Simulation summary

## Ga3B5N4As4 in Cm
GGA-PBEsol results
remark: doubtful
density of electronic states g(E) within roughly 0.4 eV on either side of the Fermi level: 0.117 states/eV per atom

## PbBrI in R-3m, Br(i)⁰, 24 atoms per supercell
rVV10 results
net spin magnetization integrated over the cell: 0.995 μ_B
largest on-site spin moment: 0.323 μ_B

## Ca8BiSbTe4Br2 in C222
BLYP+D3(BJ) results
computed band gap Eg: 0.71 eV

## Sr3VPO8 in R3m
r²SCAN results
volume: 13.5 Å³ per atom